When 197Au Mössbauer spectroscopy of AuGa₂Ir₂ in P4/mbm is calculated with r²SCAN, the QS(Au) is 1.17 mm/s, the EFG Vzz (Au) is 11.0 ×10²¹ V/m² and the quadrupole asymmetry parameter for gold is 0.00. We ran r²SCAN on 193Ir Mössbauer spectroscopy of Al₂Ir₂Mn₂TaTi in P4̄m2 and found that its QS(Ir) is 0.54 mm/s. When 193Ir Mössbauer spectroscopy of In₄IrPd₃ in P4/mmm is calculated with r²SCAN, the QS(Ir) is 0.24 mm/s, the EFG Vzz (Ir) is 1.54 ×10²¹ V/m² and the quadrupole asymmetry parameter for iridium is 0.00. We ran r²SCAN on 193Ir Mössbauer spectroscopy of IrNiSe₆ in P1̄ and found that its QS(Ir) is 1.05 mm/s, its EFG Vzz (Ir) is 6.14 ×10²¹ V/m² and its quadrupole asymmetry parameter for iridium is 0.82. When 193Ir Mössbauer spectroscopy of IrMgNa₂O₄ in P2/m is calculated with r²SCAN, the QS(Ir) is 2.43 mm/s, the EFG Vzz (Ir) is 14.3 ×10²¹ V/m² and the quadrupole asymmetry parameter for iridium is 0.81. We ran r²SCAN on the 193Ir Mössbauer spectrum of LaIrAl5 in P4/mmm and found that its QS(Ir) is 0.10 mm/s, its EFG Vzz (Ir) is 0.65 ×10²¹ V/m² and its quadrupole asymmetry parameter for iridium is 0.00. When 193Ir Mössbauer spectroscopy of Ir₂Te₂Y₇ in Imm2 is calculated with r²SCAN, the QS(Ir) is 4.39 mm/s, the EFG Vzz (Ir) is 27.6 ×10²¹ V/m² and the quadrupole asymmetry parameter for iridium is 0.45. When the 197Au Mössbauer spectrum of AuSb2As in Cm is calculated with r²SCAN, the QS(Au) is 1.20 mm/s, the EFG Vzz (Au) is 9.98 ×10²¹ V/m² and the quadrupole asymmetry parameter for gold is 0.93.